Simulation summary

ZrMo2IrSi4 (space group Pm)
functional: PBEsol
mean first-shell distance ⟨R⟩ for the Mo site: 2.831 Å